Computed values

formula, system, functional, remark, "lowest segregation energy, referenced to a substitutional site in bulk CuAl2 (negative values favour segregation) [eV]"
S substituting for Al at the (211) twin boundary in θ-CuAl2, one solute atom per 0.74 nm², GGA-PBEsol, not checked against measurements; the solute relaxes over 1 Å off that site, -0.34